Simulation summary

When the Zr<sub>Si</sub>-Zr<sub>Si</sub> associate in quartz (silicon(IV) oxide) (space group P3<sub>2</sub>21, no. 154) (charge +1, spin 1/2, about C1 symmetry, nucleus: Zr with 4 O at 1.91 to 2.10 Å, part of the defect, 2.1 Å from the atom with the most spin) is calculated with PBEsol on HSE06 geometries (remark: the isotropic part is numerically unsure by about 3 MHz; the isotropic part lacks core polarization), the isotropic hyperfine parameter a for zirconium-91 is 13.0 MHz.
When (CH3)2NNH2* → CH3N(CH2)NH2* + H* on acac-precovered Mo(110) (2.3 acac/nm²) (1.75 nm² cell, acac: acetylacetonate) is calculated with RPBE//rev-vdW-DF2 (remark: the layer has a lower arrangement that the search missed; the clean surface's cell may differ in width), the transition-state energy relative to that on the clean surface, both referenced to the gas phase is 1.20 eV.